Simulation summary

According to r²SCAN, the (11-20) surface of InGaPSb (P3m1) (4.2 Å slab) (remark: doubtful: it includes the strain energy of another functional's geometry) has a surface energy γ of 0.27 J/m2.
According to DFT-LDA, the (101) surface of NaGaTe2 (I4/mcm) (15.5 Å slab) has an ionization energy of 5.05 eV.